Calculations on a neutral Al-on-V antisite in TiVAl2O6 in R-3 (40-atom cell) with PBEsol yield a mean outward relaxation of the nearest neighbours around the defect of -0.094 Å and a largest displacement of a host atom of 0.094 Å.
Calculations on La2Sb in I4/mmm with r2SCAN yield a D(E) averaged from about 0.4 eV below to about 0.4 eV above EF of 1.019 states/eV per atom.